DFT results

Compound  Symmetry  System  Theory  Result
BaAu4Bi  F-43m  Sr substituting for Ba, 12.5% Sr  hybrid DFT (HSE06)  D(E) averaged from about 0.4 eV below to about 0.4 eV above E$_F$ 0.243 states/eV per atom
Hf6GaSb2  P-62m  -  DFT (r2SCAN)  D(E) averaged from about 0.4 eV below to about 0.4 eV above E$_F$ 0.349 states/eV per atom; G$_{Hill}$ 66.15 GPa; aggregate Young's modulus Y (VRH) 169.3 GPa; c$_{11}$ 225.8 GPa; c$_{12}$ 90.82 GPa; c$_{13}$ 90.47 GPa
Al$_8$YCa$_3$  P3m1, trigonal  neutral Va$_{\mathrm{Ca}}$ (next to 12 Al, 3 Ca and 1 Y), 36 atoms/cell  DFT (PBEsol)  D(E) averaged from about 0.4 eV below to about 0.4 eV above E$_F$ 0.527 states/eV per atom
MgCoZn11  P-1  In substituting for Zn (next to 1 Co, 2 Mg and 9 Zn), 1 in 22  DFT (PBEsol)  D(E) averaged from about 0.4 eV below to about 0.4 eV above E$_F$ 0.363 states/eV per atom
PdPt$_2$Co$_5$  I4/mmm, tetragonal  Fe$_{\mathrm{Co}}$ (next to 6 Co, 2 Pd and 4 Pt), 1-in-20 replacement  r2SCAN+rVV10  D(E) averaged from about 0.4 eV below to about 0.4 eV above E$_F$ 0.812 states/eV per atom; DOS spin polarization near E$_F$ -68.05 %; maximum site-projected spin moment 3.300 μ_B
HfZr2Ru3  P4/mmm  Y substituting for Hf, 1 in 4  DFT (PBEsol)  D(E) averaged from about 0.4 eV below to about 0.4 eV above E$_F$ 0.312 states/eV per atom
Pt$_3$RhZr$_2$Si$_4$  P-4m2, tetragonal  Hf$_{\mathrm{Zr}}$, 1-in-8 replacement  hybrid DFT (HSE06)  D(E) averaged from about 0.4 eV below to about 0.4 eV above E$_F$ 0.158 states/eV per atom
V11Fe  C2/m  neutral V vacancy (site 4 of 5), 24-atom cell  TASK  D(E) averaged from about 0.4 eV below to about 0.4 eV above E$_F$ 1.270 states/eV per atom